With GGA-PBEsol, we obtain for MgRhPtAu (Pmmm) (remark: without LO-TO splitting) a top zone-centre optical mode of 277 1/cm.